{"compound": "boron nitride", "system": "Ge-on-B substitution in a sheet, on 1 of 16 sublattice sites", "method": "LDA", "lattice constant a [Å]": 2.499, "height between the outermost atoms [Å]": 1.448, "mean distance from the doped site to its 3 nearest neighbours [Å]": 1.813, "change in area per atom [%]": 0.958}
{"compound": "monoclinic WMo₃Se₂Te₆", "space_group": "Pm", "system": "Bi-on-Te substitution (site 5 of 6), with 8.33% bismuth", "method": "r²SCAN+rVV10", "calculated widest gap near the Fermi level [eV]": 0.816, "calculated gap between filled and empty levels [eV]": 0.000}
{"compound": "LaNbO4", "space_group": "I41/a", "system": "(001) surface, 5.9 Å film", "method": "PBE", "electron affinity [eV]": 2.61}
{"compound": "WMoN2", "space_group": "P3m1", "system": "neutral W vacancy, under +1% of biaxial strain in the (0001) plane, 36-atom cell, from the pure elements", "method": "PET-OMAD-S (machine-learned potential)", "formation energy [eV]": -1.46}
{"compound": "CdI2-type platinum diselenide", "system": "2D sheet, 1L nanosheet", "method": "LDA", "ionization energy [eV]": 5.83}
{"compound": "monoclinic WMoS₂Se₂", "space_group": "Cm", "method": "PBE+D3(BJ)", "mean spacing of the layers [Å]": 6.207}
{"compound": "V2Mn", "space_group": "P-3m1", "system": "(0001) surface, 10.4 Å film", "method": "SevenNet-l3i5 (machine-learned potential)", "surface energy [J/m²]": 2.99}
{"compound": "indium arsenide", "system": "thin film exposing the (110) face, ≈13 Å thick, As → P substitution at the outermost As sites", "method": "PBE+D2", "ionization energy [eV]": 4.98}
{"compound": "trigonal Ga₂Al₄PAs₅", "space_group": "P3m1", "system": "neutral Al monovacancy (site 4 of 4), 36-atom simulation cell", "method": "PBEsol", "mean outward shift of the defect site's first shell of neighbours [Å]": -0.243, "largest shift of a host atom [Å]": 0.273}
{"compound": "4H-germanium(0001) surface", "system": "20.0 Å thick hydrogen-passivated film", "method": "PBE", "surface energy relative to the bulk and H2 molecules [J/m²]": 0.259}
{"compound": "rhombohedral Zr₃Si₃N₈", "space_group": "R3", "system": "Ge-on-Si substitution, on 1 of 6 sublattice sites", "method": "PBE", "substitution energy [eV]": 1.83}
{"compound": "monoclinic MgCdW₂O₈", "space_group": "P2", "method": "HSE06@PBE", "calculated band gap [eV]": 4.93}
{"compound": "rhombohedral Li₂GeWO₆(112̄0) surface", "space_group": "R3̄", "system": "10.1-Å-thick slab", "method": "PET-OMAD-S (machine-learned potential)", "surface energy [J/m²]": 1.10}
{"compound": "HfSnS₂Se₂", "system": "Cl-on-S substitution in a sheet, with 8.33% chlorine", "method": "LDA", "density of states within about 0.4 eV of the Fermi level [states/eV per atom]": 0.104}
{"compound": "SiO2", "space_group": "Pna21", "system": "(010) surface, 10.7 Å film", "method": "HSE06@PBE", "calculated band gap [eV]": 5.57, "experiment": "bulk SiO2 (quartz, P3121): band gap 9.0 eV (approximate)"}
{"compound": "Ti6GaBSb", "space_group": "P-6", "system": "neutral H interstitial, 27-atom cell", "method": "PBE", "density of states within about 0.4 eV of the Fermi level [states/eV per atom]": 0.711}